Simulation summary

compound; case; method; remark; infrared intensity (per cell, field normal to the surface) [km/mol]
otherwise H-covered Si(110); "band of the bend of H bonded to Ge and Si (mixed with the bend of SiH bonded to three Si; the lower in wavenumber of 2 such; one mode per cell) at the reacting site after the step GeH3* → GeH* + H2(g) (at two bonded surface atoms (Si-GeH3 and Si-H)), 1.3 nm² cell"; rev-vdW-DF2; "not checked against measurements; the product may have lower forms"; 0.5